Crystal & Case & Method & DOS within ~0.2 eV of E$_F$ [states/eV per atom] \\
\hline
CoCuS$_2$ & thin (11-20)-oriented layer, about 12 Å thick (on the ordered crystal's own axes), with Cd for the outermost Co & LDA & 0.518 \\